DFT results

Crystal; Symmetry; Case; Functional; Ionisation energy [eV]
CdSeO4; Pmn2_1, orthorhombic; (1 0 0) surface, d_slab = 13.1 Å; LAK; 8.30
GdOCl; P4/nmm; (100) surface, 9.7 Å film; PBEsol; 5.65